Simulation summary

At the PBEsol ΔSCF on r²SCAN+rVV10 geometries level, a C atom (in a molecule with no bond to the surface; bonded to H, 2 C and Hf; one of 8 alike) of intact adsorbed Hf(MeCp)2Me(OMe) on amorphous SiO<sub>2</sub> with 4.1 Si-CH<sub>3</sub> groups/nm² (at a coverage of 0.69/nm²) (remark: not checked against measurements; one small patch, and a learned potential made the glass) shows a core-level C 1s binding-energy shift (relative to C bonded to H, 2 C and Hf in gaseous Hf(MeCp)2Me(OMe), a mean over 8 such atoms) of -0.87 eV.
At the PBEsol ΔSCF on r²SCAN+rVV10 geometries level, a C atom (bonded to H and 3 F) of intact adsorbed CHF3 on monoclinic HfO<sub>2</sub>(001) after fluorination, with 7.6 F atoms/nm² in bridge sites (at a coverage of 0.95/nm²) (remark: not checked against measurements; one of several forms of this termination; the surface is metastable, as it has a lower form; less sure, as electrons probably drifted into a level that the hole pulls down) shows an E<sub>B</sub>(C 1s) − E<sub>B</sub>(C 1s of gaseous CHF<sub>3</sub>, site bonded to H and 3 F) of -0.95 eV.